Simulation summary

crystal  space group  case  functional  remark  calculated energy gap [eV]  experiment
monoclinic Rb2TaNbO6  Cm  in the unit cell of K2TaNbO6  HSE06  -  3.30  -
rhombohedral MgSnO3  R-3c  -  GW (G₀W₀@PBE)  -  3.88  MgSnO3 (phase not stated): optical gap = 3.38 eV (film, direct allowed, spray-deposited from 1:1 Mg:Sn solution, annealed at 500 C, Tauc plot)
tetragonal Mg4GeS5  I4  -  HSE06  -  1.78  -
Pb4CdSnTe6  P-3m1  -  PBEsol  -  0.38  -
PoCl  C2/m  +1.5% biaxial strain in the (001) plane  LDA+SOC  -  0.46  -
orthorhombic Ba2CoO3  Immm  -  HSE06  doubtful  2.14  -
rhombohedral CrMo3Ru2  R-3m  -  HSE12s  -  0.00  -
orthorhombic WRh  Pmma  biaxial ε∥ = -1.2%, (010) plane  HSE06  -  0.00  unstrained WRh (phase not stated): band gap = 0 eV (a metal, no gap)